formula & symmetry & case & theory & result & experimental value \\
\hline
ScBN2 & P-62m & on the lattice of GaBN2 & r2SCAN+rVV10 & nearest-neighbor distance averaged over all atoms 1.535 Å; average Sc-site bond length (3 nearest neighbors) 1.903 Å & - \\
A15 Cr$_3$Ir & - & uniaxially strained by -1.6% along [110] & PBEsol & calculated energy gap 0.0 eV & unstrained Cr3Ir (Pm-3n): band gap 0 eV (a metal, no gap) \\